Computed values

Cu2GeSe3 [Cc], electron carriers
functional: r²SCAN with spin–orbit coupling
remark: The undoped crystal's own electrons and holes change the coefficient by 10 μV/K or more up to 10¹⁸ per cm³ at 300 K, up to 10²⁰ at 600 K and up to 10²⁰ at 900 K, and the second set's often at heavier doping and lower temperature too. Those values hang on the gap, and on giving electrons and holes the same relaxation time. r2SCAN usually makes a gap too narrow. HSE06 gives these bands a gap of 0.42 eV
S (600 K, doping 1e+18 cm⁻³): -45 uV/K
S (600 K, doping 1e+19 cm⁻³): -87 uV/K
S (600 K, doping 1e+20 cm⁻³): -150 uV/K
S (600 K, doping 1e+21 cm⁻³): -64 uV/K

Mg2P2Se6 [C2/m], at 300 K
functional: r²SCAN+rVV10
lattice contribution to the thermal conductivity parallel to a: 7.5 W/(m K)
lattice thermal conductivity along the b axis: 6.8 W/(m K)
κL along c: 2.0 W/(m K)

O6PdSb2 [P4_2/mnm]
functional: DFT-r2SCAN
remark: without LO-TO splitting
highest Γ-point phonon frequency: 760 1/cm

wurtzstannite Cu2GeS4Zn
functional: DFT-r2SCAN
remark: signs depend on the cell's orientation
ionic Pockels coefficient r33: -0.70 pm/V
ionic Pockels coefficient r23: 0.92 pm/V
ionic Pockels coefficient r42: 0.31 pm/V
ionic Pockels coefficient r51: 0.50 pm/V
ionic Pockels coefficient r13: 0.18 pm/V